SevenNet-0+D3(BJ) (machine-learned potential) predicts that RbBaCO$_3$F (P$\bar{6}$m2, no. 187) has an atomic volume of 19.4 Å³ per atom.